Simulation summary

r2SCAN+rVV10 with HSE06 band edges gives O on As's site in MgGa2SnAs4 (space group I-42m) a no-phonon line energy for electron trapping by the defect in charge state 0 of 0.73 eV, a relaxation energy for electron capture in charge state 0 of 0.44 eV, a mean energy of the phonons coupled to electron capture by a center of charge 0 of 22 meV, a lower bound on the Huang–Rhys factor S for electron capture in charge state 0 of 20.4 and a classical barrier for nonradiative electron capture in the 0 charge state of 0.05 eV.